The band of the bend of GeH bonded to Ge and two Si (2 modes per cell) at the reacting site after the step SiH4(g) → SiH3* + H* (at two bonded surface atoms (bare Ge and bare Ge)) on Si(110) slab with H atoms on the remaining surface sites (slab model with a cell area of 1.3 nm²) was studied in r2SCAN+rVV10 (remark: the product may have lower forms), where its harmonic wavenumber (intensity-weighted mean) equals 579 cm-1 and its harmonic wavenumber with D in place of H equals 414 cm-1.